Simulation summary

N-transfer step from adsorbed HCN to the Ru(10$\bar{1}$5) surface, HCN* → CH* + N* by r2SCAN+rVV10//rev-vdW-DF2 (remark: the same calculation in rev-vdW-DF2 missed its lab check) => E$_{TS}$ − E$_{IS}$, with the adsorbed reactant as initial state 0.89 eV, apparent activation barrier, referenced to the gas-phase reactant -2.06 eV
F-transfer step from adsorbed SiHF to the Mo(110) surface, SiHF* → SiH* + F* by RPBE//rev-vdW-DF2 => E$_{TS}$ − E$_{IS}$, with the adsorbed reactant as initial state 0.99 eV
decomposition of surface-bound N$_2$ to 2 surface-bound nitrogen atoms on the Rh(211) facet by r2SCAN+rVV10//rev-vdW-DF2 (remark: the same calculation in rev-vdW-DF2 missed its lab check; the slab's lower magnetic state isn't used) => E$_{TS}$ − E$_{IS}$, with the adsorbed reactant as initial state 1.13 eV, apparent activation barrier, referenced to the gas-phase reactant 0.19 eV